Computed values

orthorhombic TaWRh4Ni2 (space group Amm2, no. 38), 1/1 superlattice
functional: PET-OMat-S (machine-learned potential)
elastic Debye temperature: 406.4 K

monoclinic In2GaAlSb4 (space group Cm, no. 8)
functional: PET-OMAD-S (machine-learned potential)
elastic Debye temperature: 222.5 K

tetragonal Zn4TeSSe2 (space group I-4, no. 82), 1/1 superlattice
functional: Stillinger-Weber (force field)
elastic Debye temperature: 296.6 K

orthorhombic TiTaCo (space group Fmmm, no. 69)
functional: MACE-MPA-0 (machine-learned potential)
elastic Debye temperature: 288.6 K

monoclinic Ir4In3Pb3 (space group P2/m, no. 10), 1/1 superlattice
functional: DFT-PBEsol
elastic Debye temperature: 196.1 K

orthorhombic TaCoMo (space group Imma, no. 74), 1/1 superlattice
functional: EAM (force field)
elastic Debye temperature: 300.1 K

trigonal AlAg (space group P-3m1, no. 164), 2/2 superlattice
functional: DFT (LDA)
elastic Debye temperature: 261.8 K

Sc4Ir2CoNi (space group R-3m), 1 + 1 superlattice
functional: DFT-PBEsol
elastic Debye temperature: 318.4 K

monoclinic PdCuTe4 (space group P2/m, no. 10)
functional: DFT-PBEsol
elastic Debye temperature: 229.7 K

triclinic Zn2SiGeP2Sb2 (space group P1, no. 1), 1/1 superlattice
functional: MACE-MPA-0 (machine-learned potential)
elastic Debye temperature: 282.9 K

tetragonal Pt2AuZn (space group P4/mmm, no. 123)
functional: DFT-HSE06
elastic Debye temperature: 242.0 K

tetragonal Zr8Cu2AsP (space group P422, no. 89), 1/1 superlattice
functional: PET-OMat-S (machine-learned potential)
elastic Debye temperature: 302.2 K